DFT results

clean Cu(100) surface, surface Cu atom (bonded to 8 Cu, and to O of the adsorbate; level with the adsorbate-free surface's top heavy atom; one of 4 alike) beside intact adsorbed Mo(CO)6, 0.99 nm⁻² coverage / r²SCAN+rVV10 (remark: at best metastable, as a reacted form is lower) / minimum bond distance r_min(Cu–Cu) 2.45 angstrom / longest Cu–Cu bond length 2.65 angstrom / r(Cu_surf–O_ads) 2.26 angstrom